Relaxed structures from a DFT study of Pt on Ge's site at the 90° Shockley partial in Ge (Fd-3m)

They can include metastable forms and reference structures, such as a clean host or a free molecule. Learned potentials proposed many of the starting structures, and made any amorphous part.

The defect in the dipole's cell (Ge575Pt, charge -1, net moment 1 μB), relaxed in r2SCAN:
576
Lattice="19.6782 -19.7375 0.0104 21.9969 19.7375 -0.0297 0 0 16.0607" pbc="T T T"
Ge 20.505 -16.855 0.011
Ge 22.787 -16.019 0.011
Ge 15.743 -13.557 0.005
Ge 22.696 -13.561 0.008
Ge 18.059 -12.732 0.008
Ge 24.975 -12.695 0.006
Ge 11.012 -10.295 0.008
Ge 18.025 -10.265 0.006
Ge 24.947 -10.253 0.003
Ge 20.347 -9.447 0.006
Ge 20.377 -6.984 0.009
Ge 27.264 -6.996 -0.004
Ge 15.733 -6.156 0.001
Ge 22.701 -6.162 0.007
Ge 29.571 -6.201 0.016
Ge 8.611 -6.147 0.005
Ge 29.601 -3.759 0.029
Ge 36.288 -3.767 -0.011
Ge 15.834 -3.686 0.002
Ge 22.808 -3.7 0.009
Ge 3.824 -2.88 0.018
Ge 18.207 -2.876 0.004
Ge 25.141 -2.878 0.005
Ge 18.526 -0.423 0.011
Ge 1.125 0.415 0.03
Ge 20.863 0.418 -0.005
Ge 35.54 2.845 -0.011
Ge 7.675 2.918 -0.006
Ge 21.163 2.871 0.004
Ge 14.361 3.022 0.017
Ge 23.516 3.694 0.007
Ge 37.84 3.714 -0.022
Ge 16.664 3.77 0.005
Ge 30.673 6.059 0.009
Ge 16.722 6.208 0.008
Ge 23.619 6.157 0.001
Ge 33.01 6.939 -0.018
Ge 19.029 7.011 0
Ge 25.964 6.96 0.005
Ge 25.987 9.432 -0.003
Ge 12.157 9.464 -0.01
Ge 19.045 9.46 0.002
Ge 14.452 10.274 0.026
Ge 21.35 10.284 -0.007
Ge 28.32 10.252 0.006
Ge 21.31 12.742 -0.01
Ge 28.29 12.732 -0.008
Ge 16.704 13.531 -0.011
Ge 23.617 13.563 -0.013
Ge 23.517 16.024 -0.015
Ge 18.872 16.841 -0.015
Ge 31.88 -2.906 0.132
Ge 3.492 -0.415 0.08
Ge 7.95 0.448 0.07
Ge 30.688 3.545 0.07
Ge 14.416 12.712 0.063
Ge 13.925 0.644 0.275
Ge 32.313 -0.48 0.531
Ge 11.605 0.651 1.304
Ge 34.657 -0.576 1.719
Ge 11.045 3.004 1.841
Ge 12.197 -6.083 1.94
Ge 12.233 -3.577 1.874
Ge 24.352 0.396 1.947
Ge 8.718 7.07 1.938
Ge 17.044 -16.85 2.014
Ge 19.339 -16.016 2.019
Ge 19.235 -13.559 2.015
Ge 26.126 -13.526 1.999
Ge 14.522 -12.775 2.012
Ge 21.537 -12.735 2.013
Ge 14.513 -10.284 2.006
Ge 21.5 -10.278 2.011
Ge 28.377 -10.244 1.985
Ge 16.848 -9.453 2.017
Ge 30.689 -9.486 2.006
Ge 9.842 -9.442 2.019
Ge 23.802 -9.447 2.014
Ge 30.675 -7.065 2.015
Ge 16.879 -6.976 2.021
Ge 23.827 -6.998 2.014
Ge 9.844 -6.931 2.008
Ge 19.223 -6.165 2.018
Ge 26.136 -6.186 2.009
Ge 5.031 -3.692 2.031
Ge 19.329 -3.698 2.022
Ge 26.218 -3.739 2.014
Ge 35.162 -2.964 2.004
Ge 21.678 -2.874 2.013
Ge 7.353 -2.829 2.041
Ge 14.678 -2.814 1.987
Ge 28.999 -0.543 2.041
Ge 21.975 -0.419 1.994
Ge 17.494 0.426 2.04
Ge 39.353 0.421 1.982
Ge 24.681 2.849 1.998
Ge 4.266 2.886 2.012
Ge 17.724 2.885 2.016
Ge 27.088 3.614 1.996
Ge 34.207 3.572 1.975
Ge 20.047 3.707 2.012
Ge 6.511 3.769 1.979
Ge 13.275 3.901 1.998
Ge 27.147 6.102 1.996
Ge 34.187 6.08 1.982
Ge 20.15 6.165 2.007
Ge 13.301 6.307 2.011
Ge 29.51 6.901 2.029
Ge 15.609 7.044 2.014
Ge 22.472 6.992 2.005
Ge 29.514 9.41 2.007
Ge 15.606 9.474 2.025
Ge 22.501 9.455 2.003
Ge 17.899 10.291 2.007
Ge 24.824 10.274 2
Ge 17.854 12.737 2.005
Ge 24.794 12.742 1.997
Ge 20.144 13.561 1.998
Ge 27.115 13.575 1.999
Ge 20.037 16.013 1.989
Ge 22.319 16.848 1.988
Ge 22.005 19.311 1.997
Ge 32.944 -6.219 2.094
Ge 28.527 -2.962 2.054
Ge 15.18 -0.383 2.085
Ge 4.668 0.433 2.086
Ge 31.851 2.592 2.068
Ge 32.889 -3.78 2.166
Ge 7.083 -0.356 2.195
Pt 31.232 0.27 2.493
Ge 11.743 -0.356 3.608
Ge 35.722 0.362 3.81
Ge 11.129 -2.765 3.909
Ge 38.145 -0.43 3.926
Ge 27.711 0.324 3.94
Ge 9.889 3.856 3.862
Ge 9.875 6.28 3.922
Ge 20.513 -16.851 4.027
Ge 22.792 -16.011 4.029
Ge 15.731 -13.581 4.015
Ge 22.692 -13.561 4.022
Ge 18.05 -12.75 4.021
Ge 24.979 -12.729 4.017
Ge 11.009 -10.309 4.022
Ge 18.022 -10.282 4.019
Ge 24.94 -10.285 4.017
Ge 20.343 -9.461 4.019
Ge 27.232 -9.464 4.002
Ge 13.336 -9.429 4.004
Ge 20.374 -6.999 4.02
Ge 27.235 -7.037 4.017
Ge 13.351 -6.923 3.983
Ge 29.546 -6.299 4.028
Ge 22.693 -6.17 4.019
Ge 8.682 -6.06 4.026
Ge 15.713 -6.129 4.026
Ge 29.567 -3.895 4.047
Ge 22.797 -3.713 4.018
Ge 36.301 -3.744 4.025
Ge 15.788 -3.646 4.035
Ge 8.668 -3.537 4.02
Ge 3.794 -2.89 4.027
Ge 18.183 -2.861 4.031
Ge 25.117 -2.891 4.015
Ge 3.471 -0.425 4.032
Ge 25.374 -0.437 3.983
Ge 1.142 0.422 4.005
Ge 20.876 0.416 4.035
Ge 28.21 2.76 4.032
Ge 35.491 2.838 3.963
Ge 14.298 2.911 3.982
Ge 21.174 2.871 4.015
Ge 7.624 3.016 4.013
Ge 16.61 3.716 4.018
Ge 23.527 3.691 4.001
Ge 37.812 3.687 3.986
Ge 16.7 6.171 4.019
Ge 23.63 6.16 4.004
Ge 33.001 6.917 3.998
Ge 19.011 6.988 4.012
Ge 25.979 6.966 3.996
Ge 12.162 7.076 4.015
Ge 19.034 9.441 4.009
Ge 26.006 9.448 4
Ge 12.151 9.495 4.023
Ge 14.458 10.269 4.034
Ge 21.339 10.271 4.009
Ge 28.345 10.283 4.005
Ge 21.3 12.73 4.004
Ge 28.338 12.783 4
Ge 16.702 13.547 4.016
Ge 23.604 13.551 4.001
Ge 23.496 16.01 3.994
Ge 18.878 16.857 3.99
Ge 18.503 -0.407 4.088
Ge 14.037 0.448 4.064
Ge 30.671 3.471 4.074
Ge 30.665 6.018 4.05
Ge 14.429 12.698 4.06
Ge 31.761 -2.907 4.207
Ge 8.052 0.627 4.298
Ge 31.094 -0.539 4.779
Ge 10.362 0.641 5.342
Ge 28.851 -0.667 5.845
Ge 34.856 -0.444 5.941
Ge 39.336 0.408 5.932
Ge 10.926 2.983 5.87
Ge 17.019 -16.864 6.026
Ge 19.321 -16.031 6.033
Ge 19.224 -13.571 6.032
Ge 26.125 -13.512 6.039
Ge 14.551 -12.744 6.022
Ge 21.528 -12.746 6.032
Ge 14.527 -10.265 6.01
Ge 21.489 -10.29 6.03
Ge 28.386 -10.259 6.003
Ge 9.838 -9.45 6.029
Ge 23.791 -9.465 6.024
Ge 30.685 -9.462 6.041
Ge 16.859 -9.447 6.024
Ge 16.889 -6.977 6.022
Ge 23.806 -7.02 6.029
Ge 9.842 -6.943 6.03
Ge 19.23 -6.166 6.026
Ge 26.108 -6.218 6.024
Ge 12.19 -6.092 6.007
Ge 26.158 -3.787 6.031
Ge 5.012 -3.714 6.022
Ge 19.34 -3.704 6.026
Ge 12.219 -3.588 5.984
Ge 28.452 -3.044 6.027
Ge 21.686 -2.875 6.026
Ge 35.154 -2.911 6.026
Ge 7.314 -2.825 6.016
Ge 21.989 -0.422 6.034
Ge 24.326 0.414 6.008
Ge 4.272 2.897 6.025
Ge 17.71 2.878 6.029
Ge 24.652 2.866 6.018
Ge 13.236 3.746 5.998
Ge 20.044 3.699 6.019
Ge 27.033 3.662 6.002
Ge 34.309 3.658 6.012
Ge 6.522 3.791 6.041
Ge 27.123 6.135 6.013
Ge 34.23 6.135 6.003
Ge 13.27 6.192 6.006
Ge 20.147 6.162 6.019
Ge 29.482 6.933 6.024
Ge 8.734 7.046 5.958
Ge 15.574 7.001 6.025
Ge 22.474 6.98 6.013
Ge 15.589 9.444 6.037
Ge 22.5 9.444 6.013
Ge 29.503 9.43 6.016
Ge 17.892 10.259 6.015
Ge 24.824 10.259 6.009
Ge 17.858 12.703 6.007
Ge 24.787 12.727 6.005
Ge 20.141 13.56 6.009
Ge 27.106 13.556 6.005
Ge 20.043 16.018 6
Ge 22.328 16.851 6.002
Ge 22.027 19.318 5.975
Ge 30.68 -7.043 6.052
Ge 32.971 -6.248 6.084
Ge 32.932 -3.824 6.128
Ge 14.632 -2.813 6.068
Ge 6.804 -0.386 6.125
Ge 4.501 0.43 6.062
Ge 17.323 0.432 6.098
Ge 31.992 2.776 6.124
Ge 14.897 -0.345 6.204
Ge 32.577 0.365 6.468
Ge 10.229 -0.389 7.62
Ge 10.849 -2.803 7.915
Ge 27.887 0.338 7.893
Ge 36.022 0.374 7.913
Ge 9.892 3.841 7.911
Ge 20.508 -16.857 8.04
Ge 22.788 -16.019 8.041
Ge 15.735 -13.567 8.036
Ge 22.697 -13.561 8.038
Ge 18.053 -12.738 8.04
Ge 24.976 -12.695 8.037
Ge 11.007 -10.303 8.04
Ge 18.021 -10.271 8.038
Ge 24.948 -10.253 8.035
Ge 13.343 -9.456 8.02
Ge 20.342 -9.451 8.038
Ge 27.249 -9.434 8.011
Ge 13.376 -6.967 7.998
Ge 20.371 -6.988 8.04
Ge 27.267 -6.995 8.029
Ge 15.73 -6.158 8.032
Ge 22.694 -6.165 8.037
Ge 8.61 -6.147 8.034
Ge 36.314 -3.789 8.005
Ge 8.525 -3.67 8.025
Ge 15.833 -3.688 8.033
Ge 22.795 -3.703 8.042
Ge 3.824 -2.881 8.045
Ge 18.205 -2.876 8.034
Ge 25.123 -2.881 8.034
Ge 18.526 -0.423 8.042
Ge 25.484 -0.432 7.98
Ge 38.33 -0.433 7.979
Ge 20.862 0.418 8.023
Ge 28.204 2.803 7.991
Ge 35.524 2.816 8.019
Ge 7.676 2.916 8.024
Ge 21.161 2.871 8.032
Ge 14.363 3.022 8.047
Ge 30.623 3.575 8.049
Ge 23.512 3.696 8.027
Ge 37.825 3.704 8.018
Ge 16.665 3.772 8.034
Ge 30.648 6.077 8.032
Ge 16.723 6.21 8.034
Ge 23.617 6.158 8.026
Ge 9.868 6.263 7.966
Ge 32.998 6.928 8.01
Ge 12.167 7.037 8.01
Ge 19.03 7.011 8.028
Ge 25.962 6.961 8.024
Ge 25.985 9.433 8.023
Ge 12.16 9.457 8.019
Ge 19.045 9.46 8.027
Ge 28.319 10.249 8.027
Ge 21.351 10.281 8.021
Ge 21.31 12.739 8.016
Ge 28.289 12.731 8.018
Ge 16.715 13.514 8.012
Ge 23.617 13.56 8.015
Ge 23.516 16.021 8.011
Ge 18.888 16.837 8.01
Ge 29.575 -6.195 8.054
Ge 29.605 -3.751 8.062
Ge 3.494 -0.417 8.105
Ge 1.13 0.413 8.052
Ge 7.949 0.447 8.1
Ge 14.457 10.262 8.05
Ge 14.428 12.695 8.08
Ge 31.915 -2.975 8.181
Ge 13.929 0.644 8.306
Ge 32.493 -0.639 8.734
Ge 11.607 0.65 9.334
Ge 34.798 -0.628 9.766
Ge 12.233 -3.576 9.904
Ge 11.047 3.002 9.871
Ge 17.051 -16.853 10.042
Ge 19.344 -16.015 10.048
Ge 19.238 -13.557 10.044
Ge 26.127 -13.529 10.029
Ge 14.505 -12.797 10.042
Ge 21.539 -12.732 10.043
Ge 14.501 -10.3 10.036
Ge 21.504 -10.274 10.041
Ge 28.378 -10.25 10.014
Ge 16.839 -9.464 10.047
Ge 30.691 -9.496 10.034
Ge 9.839 -9.438 10.049
Ge 23.806 -9.439 10.043
Ge 30.682 -7.079 10.043
Ge 23.832 -6.988 10.043
Ge 9.842 -6.928 10.038
Ge 19.217 -6.169 10.049
Ge 26.141 -6.17 10.036
Ge 12.196 -6.082 9.97
Ge 26.23 -3.717 10.041
Ge 35.218 -3.02 10.038
Ge 21.669 -2.875 10.046
Ge 14.678 -2.813 10.018
Ge 28.786 -0.455 10.004
Ge 21.959 -0.418 10.034
Ge 24.326 0.406 9.99
Ge 39.377 0.421 10.002
Ge 4.267 2.884 10.041
Ge 17.726 2.887 10.047
Ge 24.661 2.858 10.03
Ge 34.173 3.524 10.018
Ge 27.058 3.64 10.025
Ge 20.051 3.707 10.044
Ge 6.511 3.766 10.009
Ge 13.276 3.899 10.028
Ge 34.16 6.048 10.014
Ge 27.132 6.122 10.028
Ge 20.15 6.166 10.038
Ge 13.303 6.304 10.042
Ge 15.611 7.041 10.045
Ge 22.474 6.99 10.036
Ge 8.718 7.066 9.968
Ge 29.507 9.424 10.037
Ge 22.5 9.453 10.033
Ge 17.904 10.285 10.038
Ge 24.825 10.271 10.031
Ge 17.861 12.729 10.034
Ge 24.792 12.74 10.028
Ge 20.15 13.557 10.028
Ge 27.114 13.573 10.028
Ge 20.046 16.007 10.018
Ge 22.326 16.845 10.018
Ge 22.021 19.309 10.022
Ge 16.873 -6.983 10.052
Ge 32.968 -6.279 10.128
Ge 5.028 -3.694 10.06
Ge 19.322 -3.701 10.055
Ge 28.542 -2.918 10.077
Ge 7.35 -2.829 10.07
Ge 15.183 -0.382 10.117
Ge 4.665 0.431 10.116
Ge 17.499 0.428 10.073
Ge 31.706 2.761 10.127
Ge 29.493 6.921 10.055
Ge 15.61 9.47 10.055
Ge 32.951 -3.858 10.181
Ge 7.081 -0.358 10.225
Ge 31.078 0.355 10.426
Ge 11.743 -0.356 11.638
Ge 35.799 0.361 11.842
Ge 11.128 -2.764 11.938
Ge 9.889 3.853 11.892
Ge 15.733 -13.581 12.044
Ge 18.052 -12.748 12.049
Ge 24.98 -12.729 12.046
Ge 18.024 -10.281 12.049
Ge 24.94 -10.285 12.046
Ge 20.344 -9.458 12.048
Ge 27.231 -9.466 12.029
Ge 13.335 -9.427 12.034
Ge 20.376 -6.996 12.049
Ge 27.232 -7.04 12.042
Ge 13.35 -6.923 12.013
Ge 29.542 -6.309 12.045
Ge 22.696 -6.165 12.049
Ge 22.8 -3.707 12.047
Ge 25.122 -2.884 12.045
Ge 25.357 -0.427 12.03
Ge 38.196 -0.432 11.955
Ge 1.141 0.421 12.04
Ge 27.677 0.373 11.999
Ge 35.498 2.829 11.997
Ge 14.299 2.911 12.013
Ge 7.624 3.014 12.043
Ge 23.528 3.693 12.045
Ge 37.817 3.688 12.009
Ge 23.629 6.162 12.041
Ge 9.876 6.277 11.952
Ge 33.002 6.925 12.032
Ge 19.012 6.988 12.045
Ge 25.977 6.967 12.04
Ge 12.163 7.071 12.046
Ge 19.035 9.441 12.044
Ge 26.004 9.45 12.036
Ge 21.34 10.27 12.042
Ge 28.343 10.287 12.041
Ge 21.3 12.729 12.038
Ge 28.336 12.786 12.032
Ge 23.605 13.55 12.034
Ge 23.495 16.009 12.028
Ge 18.896 16.85 12.025
Ge 20.518 -16.852 12.055
Ge 22.795 -16.011 12.058
Ge 22.693 -13.56 12.051
Ge 11.007 -10.304 12.051
Ge 8.68 -6.058 12.057
Ge 15.712 -6.128 12.056
Ge 29.564 -3.904 12.06
Ge 36.328 -3.77 12.071
Ge 15.787 -3.646 12.066
Ge 8.667 -3.535 12.051
Ge 3.794 -2.891 12.059
Ge 18.181 -2.86 12.064
Ge 3.47 -0.426 12.066
Ge 18.504 -0.406 12.125
Ge 14.037 0.448 12.095
Ge 20.88 0.418 12.08
Ge 28.173 2.808 12.071
Ge 21.175 2.873 12.051
Ge 16.611 3.717 12.05
Ge 30.645 6.085 12.096
Ge 16.701 6.172 12.052
Ge 12.155 9.489 12.053
Ge 14.465 10.253 12.073
Ge 14.444 12.676 12.107
Ge 16.716 13.527 12.054
Ge 31.794 -3.009 12.197
Ge 30.614 3.587 12.158
Ge 8.05 0.625 12.329
Ge 31.227 -0.656 12.701
Ge 10.361 0.64 13.372
Ge 28.938 -0.648 13.811
Ge 34.921 -0.441 13.949
Ge 10.925 2.982 13.901
Ge 14.531 -10.258 14.039
Ge 28.385 -10.259 14.032
Ge 26.12 -6.204 14.049
Ge 12.191 -6.09 14.037
Ge 12.219 -3.587 14.014
Ge 28.483 -3.027 14.044
Ge 35.154 -2.912 14.048
Ge 7.314 -2.825 14.048
Ge 39.337 0.41 13.98
Ge 13.235 3.745 14.03
Ge 34.323 3.675 14.039
Ge 34.239 6.148 14.034
Ge 13.27 6.192 14.039
Ge 8.734 7.046 13.987
Ge 22.474 6.981 14.05
Ge 22.5 9.445 14.047
Ge 24.824 10.26 14.045
Ge 24.787 12.728 14.039
Ge 20.141 13.56 14.045
Ge 27.106 13.557 14.039
Ge 20.044 16.019 14.042
Ge 22.33 16.851 14.039
Ge 22.028 19.319 14.016
Ge 17.026 -16.86 14.052
Ge 19.327 -16.028 14.059
Ge 19.227 -13.567 14.06
Ge 26.125 -13.512 14.068
Ge 14.559 -12.736 14.05
Ge 21.531 -12.742 14.06
Ge 21.494 -10.285 14.059
Ge 23.796 -9.458 14.053
Ge 30.686 -9.462 14.067
Ge 9.839 -9.445 14.061
Ge 16.863 -9.443 14.053
Ge 16.893 -6.974 14.052
Ge 23.815 -7.01 14.057
Ge 30.678 -7.042 14.075
Ge 9.842 -6.94 14.06
Ge 19.234 -6.163 14.056
Ge 32.971 -6.248 14.118
Ge 26.18 -3.767 14.056
Ge 5.012 -3.714 14.056
Ge 19.344 -3.701 14.057
Ge 21.692 -2.872 14.059
Ge 14.631 -2.812 14.099
Ge 22.007 -0.42 14.078
Ge 4.498 0.429 14.096
Ge 17.321 0.433 14.13
Ge 24.354 0.412 14.076
Ge 31.998 2.819 14.131
Ge 4.272 2.898 14.056
Ge 17.71 2.878 14.062
Ge 24.659 2.866 14.063
Ge 20.044 3.7 14.055
Ge 27.041 3.659 14.078
Ge 6.522 3.791 14.071
Ge 27.126 6.135 14.059
Ge 20.147 6.162 14.053
Ge 29.479 6.948 14.085
Ge 15.575 6.999 14.061
Ge 15.59 9.441 14.08
Ge 29.502 9.44 14.057
Ge 17.892 10.257 14.054
Ge 17.859 12.702 14.053
Ge 32.93 -3.822 14.176
Ge 6.802 -0.386 14.158
Ge 14.895 -0.344 14.235
Ge 32.648 0.413 14.325
Ge 10.229 -0.389 15.651
Ge 10.849 -2.803 15.946
Ge 9.892 3.843 15.942
Ge 13.349 -9.451 16.05
Ge 27.248 -9.435 16.039
Ge 13.378 -6.963 16.028
Ge 25.577 -0.439 16.024
Ge 38.304 -0.43 16.021
Ge 28.052 0.292 15.978
Ge 35.99 0.392 15.97
Ge 28.269 2.773 16.037
Ge 9.867 6.266 15.997
Ge 12.165 7.042 16.041
Ge 8.526 -3.67 16.056
